Computed values

## RuAl(110) (clean surface), surface Ru atom (bonded to 6 Al and 4 Ru, and to Cl and Mo of the adsorbate; 0.1 Å above the adsorbate-free surface's top heavy atom) beside reacted MoCl5 (split into Cl4Mo (on Al and Ru) and Cl (on Al and Ru)), areal coverage of 1.00 per square nanometer
RPBE ΔSCF on r²SCAN+rVV10 geometries results
remark: its lab check passed, but had no case like this; other products may be lower
XPS chemical shift of Ru 3d5/2 from the substrate component: 0.10 eV

## amorphous In-Ga-Zn oxide (In:Ga:Zn = 1:3:6), O vacancy holding two H (charge +1; as two H on metals; the missing O was bonded to 4 Zn; nearest metals Zn at 1.8 Å, Zn at 2.1 Å, Zn at 2.5 Å, Zn at 2.8 Å and Ga at 3.4 Å)
LAK on r²SCAN geometries results
remark: not checked against measurements; a learned potential made the glass; the structure isn't a minimum in HSE06; this form is never the stable one in HSE06
square root of the second central moment of the full EPR spectrum due to In, Ga and H hyperfine interactions: 11.6 mT
square root of the second central moment of the full EPR spectrum due to In, Ga and H hyperfine interactions without the nucleus contributing most: 7.9 mT
spin participation number divided by the number of atoms in the cell (N ≈ 150): 0.061